Formula, Space group, Theory, Result
monoclinic NiPd₂Bi₄, "C2/m, #12", r2SCAN, plasma frequency 5.43 eV; rms Fermi velocity 7.33 ×10⁵ m/s; resistivity times mean free path 13.2 ×10⁻¹⁶ Ω m²; lowest plasma frequency 4.73 eV; highest plasma frequency 6.11 eV; resistivity times mean free path along best axis 10.7 ×10⁻¹⁶ Ω m²
ReO3-type MoO₃, "Pm-3m, #221", r2SCAN, nearest neighbours (Mo–O) 1.89 Å
monoclinic YIn₂PuSe₄, "P2/m, #10", r2SCAN+rVV10, mean Bader basin volume (Y) 15.4 Å³; mean Bader basin volume (In) 29.0 Å³; mean Bader basin volume (Pu) 21.6 Å³; mean Bader basin volume (Se) 33.6 Å³
monoclinic PbMoP₂O₈, "C2/c, #15", r2SCAN+U, mean Bader basin volume (Pb) 23.2 Å³; mean Bader basin volume (Mo) 10.8 Å³; mean Bader basin volume (P) 2.8 Å³; mean Bader basin volume (O) 15.4 Å³
La3MnWO6S3, P63/m, r2SCAN, gap slope with pressure 2.9 meV/GPa; calculated gap slope with log volume -0.31 eV; calculated least direct gap slope with log volume -0.31 eV; log moment slope with log volume 0.35; hydrostatic bulk modulus 108 GPa
Ba2InO4, I4/mmm, r2SCAN, elastic constant (C11) 170 GPa; elastic constant (C12) 50.8 GPa; elastic constant (C13) 62.3 GPa; elastic constant (C33) 177 GPa; elastic constant (C44) 31.5 GPa; elastic constant (C66) 43.9 GPa
orthorhombic Rb₂MgH₃F, "Immm, #71", r2SCAN, hole mass (along a) 0.81 m_e; hole mass (along b) 2.7 m_e; hole mass (along c) 25 m_e
NpPuS3, Pnma, r2SCAN, site moments (Np) 3.59 μB; site moments (Pu) 4.78 μB